Computed values

When cubic Na<sub>4</sub>FeCl<sub>6</sub>F [F-43m, cubic] is calculated with r2SCAN+SOC, the orbital moments (spins along c, Fe) is 0.028 μB, the orbital moments (spins along c, Cl) is 0.003 μB, the orbital moments (spins along a, Fe) is 0.028 μB and the orbital moments (spins along a, Cl) is 0.003 μB.